Calculated properties

Formula  Space group  Case  Theory  Result  expt.
RuTiBa4O8  No. 65  uniaxial strain ε = -1.5% along [010]  DFT (LDA)  DOS near EF (about ±0.4 eV) 0.265 states/eV per atom; spin polarization near EF -83.62 %; largest local magnetic moment (spin contribution) 1.252 μB  -
Rh3Nb  No. 194  -  WC  DOS near EF (about ±0.2 eV) 0.646 states/eV per atom  -
Hg2Ga3AlIn2  Immm  -  DFT (LDA)  mean atomic volume 20.5 Å³/atom  -
InS  No. 139  at p = 1.5 GPa  DFT (r2SCAN)  lattice constant a 3.954 angstrom; lattice constant c 11.20 angstrom; density 5.571 g/cm3; average distance from each atom to its closest neighbor 2.520 angstrom; shortest interatomic distance involving In 2.520 angstrom  InS (Pnnm) at ambient pressure: density 5.18 g/cm³